crystal  space group  case  theory  remark  result
BiNb2Te3  P-3m1  on the lattice of BiSb2Te3  r2SCAN+D3(BJ)  -  theoretical band-gap energy 0.00 eV
TaWMoS6  Cm  (001) in-plane biaxial strain of +2%  r2SCAN+D3(BJ)  -  theoretical band-gap energy 0.00 eV
Co2Ag3Cu2  C2/m  -  PBEsol  -  mean atomic volume 13.5 Å³ per atom
Ni12AlP3  P4/mmm  -  vdW-DF-C09  doubtful: it includes the strain energy of another functional's geometry  formation energy from the elements -0.38 eV/atom